DFT results

## SrPuO8Te2 (C2/m)
r2SCAN+rVV10 results
formation enthalpy: -2.11 eV per atom

## In2Ag3Ca (Cmcm)
r²SCAN results
formation enthalpy: -0.19 eV per atom

## TiUBiO6 (P-31c)
r2SCAN+U results
formation enthalpy: -2.80 eV per atom

## CuSbTe (Pnma)
r2SCAN+rVV10 results
formation enthalpy: -0.05 eV per atom

## Mg4Sc (I4/mmm)
r²SCAN results
formation enthalpy: -0.02 eV per atom

## Mo2W (Cmcm)
r²SCAN results
formation enthalpy: 0.00 eV per atom

## C4H6N2O4S (P-1)
r2SCAN+rVV10 results
formation enthalpy: -0.52 eV per atom

## Pd6Mg5Y (P2/m)
r²SCAN results
formation enthalpy: -0.73 eV per atom

## AlGaScLa (F-43m)
r²SCAN results
formation enthalpy: -0.46 eV per atom

## Mg7Ag (I4/mmm)
r²SCAN results
formation enthalpy: -0.02 eV per atom

## Mn4Nd8Ba5O21 (I4/m)
r2SCAN+U results
formation enthalpy: -3.16 eV per atom

## SrPtBi2 (Cmmm)
r2SCAN+rVV10 results
formation enthalpy: -0.65 eV per atom

## Fe3MnTe4 (Cm)
r²SCAN results
formation enthalpy: -0.14 eV per atom

## AlAuZr (P-6m2)
r²SCAN results
formation enthalpy: -0.68 eV per atom

## TcCdCl6 (P-31m)
r2SCAN+rVV10 results
formation enthalpy: -1.14 eV per atom

## RhCaP (P213)
r²SCAN results
formation enthalpy: -1.16 eV per atom

## C6H6Br2Cl2CuN4 (C2/c)
r2SCAN+rVV10 results
formation enthalpy: -0.15 eV per atom

## ZrFe3 (R-3m)
r²SCAN results
formation enthalpy: -0.14 eV per atom

## YAl3Ge3 (R-3)
r²SCAN results
formation enthalpy: -0.35 eV per atom

## Zn8Rh4Sc (I4/mmm)
r²SCAN results
formation enthalpy: -0.43 eV per atom

## RhNi4Mo (C2/m)
r²SCAN results
formation enthalpy: 0.00 eV per atom

## NbRbSBr4 (C2)
r2SCAN+rVV10 results
formation enthalpy: -1.32 eV per atom

## gamma-brass Zn11Ir2
r²SCAN results
formation enthalpy: -0.23 eV per atom

## Fe5GeB2 (I4/mcm)
r²SCAN results
formation enthalpy: -0.16 eV per atom

## Zn5RhHf6 (Immm)
r²SCAN results
formation enthalpy: -0.31 eV per atom

## C18H24O2 (P-1)
r2SCAN+rVV10 results
formation enthalpy: -0.17 eV per atom

## Ti4C2SbS (P-6m2)
r²SCAN results
formation enthalpy: -1.09 eV per atom

## Pt2Pd3Mo2 (C2/m)
r²SCAN results
formation enthalpy: -0.17 eV per atom

## Hf2SbAs (R3m)
r²SCAN results
formation enthalpy: -0.87 eV per atom

## PmTeCl (P4/nmm)
r2SCAN+rVV10 results
formation enthalpy: -2.21 eV per atom

## RbInICl (R3m)
r2SCAN+rVV10 results
formation enthalpy: -1.30 eV per atom

## SnAgCsF6 (P312)
r²SCAN results
formation enthalpy: -2.52 eV per atom